Task: estimate the r2SCAN, for the best-conducting or the mean polarisation result for Ca₂LaCu₆ (Imma).
Answer: energy of the lowest plasmon for the best-conducting or the mean polarisation 11.45 eV

Task: estimate the r2SCAN+rVV10, an upper bound result for MgZn₄Se₅ (P3m1).
Answer: depth of the polar well 143.7 meV per atom and barrier to reversing the polarisation 186.4 meV per atom

Task: estimate the GGA-PBEsol result for rock-salt hafnium mononitride (Fm3̄m).
Answer: net magnetic moment 0.00 μB/atom

Task: estimate the linear response in r2SCAN result for Sc2Zn15Al2 (R-3m).
Answer: electron-phonon coupling λ 0.28

Q: What does r²SCAN give for Er₆C₃Te₂ (C2/m)?
A: The formation energy is -0.95 eV/atom.

Task: estimate the Boltzmann equation in r2SCAN, with Ba's mass set to 24.3 result for BaZn₂(AsO₄)₂ (P2₁/c) (temperature: 300, mass of: Ba, mass: 24.3).
Answer: mean width of the phonons, as a share of their frequency, at 300 K by the Boltzmann equation in r2SCAN, with one element's mass changed 4.60 %, share of the lattice thermal conductivity that is tunnelling between modes at 300 K by the Boltzmann equation in r2SCAN, with one element's mass changed 31.31 %, share of the heat-carrying phonons' scattering that is by four-phonon collisions at 300 K by the Boltzmann equation in r2SCAN, with one element's mass changed 34.2 % and free path beyond which half of the heat is carried at 300 K by the Boltzmann equation in r2SCAN, with one element's mass changed 24.5 nm

Task: estimate the r²SCAN result for Gd2HgO4 (C2/m) (remark: without scattering by spins).
Answer: lattice thermal conductivity along a at 300 K by the Boltzmann equation in r2SCAN 6.02 W/(m K), lattice thermal conductivity along b at 300 K by the Boltzmann equation in r2SCAN 5.55 W/(m K), lattice thermal conductivity along c at 300 K by the Boltzmann equation in r2SCAN 5.60 W/(m K), mean lattice thermal conductivity with one isotope of each element at 300 K by the Boltzmann equation in r2SCAN 5.39 W/(m K) and lattice thermal conductivity in its best direction at 300 K by the Boltzmann equation in r2SCAN 6.32 W/(m K)

Task: estimate the r²SCAN result for Sc₂Sn₂O₇ (Pmmn).
Answer: bulk modulus 196 GPa

Q: What does r²SCAN give for the (213̄0) surface plane of Hf₅CuSb₃ (P6₃/mcm)?
A: The work function is 4.10 eV.

Q: What does r2SCAN+U give for MgCrP₂O₇ (C2)?
A: The formation energy is -2.60 eV/atom.

Task: estimate the r2SCAN+rVV10 result for HgZrS₂ (R3̄m).
Answer: volume 24.7 Å³/atom

Task: estimate the r2SCAN+rVV10 result for the (111̄) surface plane of LaCuTeS (P2₁/c).
Answer: surface energy 0.67 J/m2